Q: What does DFT-r2SCAN give for SrBi<sub>2</sub>TiO<sub>6</sub> (No. 146)?
A: The in-plane electron effective mass m*<sub>ab</sub> is 3.0 mₑ and the conduction-band effective mass along c is 1.6 mₑ.

Q: What does DFT-r2SCAN give for LaCu<sub>2</sub>Al<sub>2</sub> (No. 139)?
A: The average volume per atom is 18.6 Å³ per atom.

Q: What does DFT-r2SCAN give for Gd<sub>5</sub>Pb<sub>3</sub> (No. 193)?
A: The average volume per atom is 30.6 Å³ per atom.

Q: What does DFT-HSE06 give for In<sub>2</sub>ZrF<sub>6</sub> (No. 164)?
A: The computed smallest direct gap is 2.56 eV and the computed electronic band gap E<sub>g</sub> with SOC included is 1.46 eV.